Crystal & Space group & System & Method & C$_Q$(⁶⁹Ga) [MHz] & Spin density integrated over the atom's Voronoi cell [electrons] \\
\hline
wurtzite GaN & P63mc & Ni on Ga's site, charge -1, spin 1, about C1 symmetry, nucleus: Ga with 4 N at 1.90 to 1.96 Å, 3.21 Å from the atom with the most spin & PBEsol on HSE06 geometries & -13.2 & -0.001 \\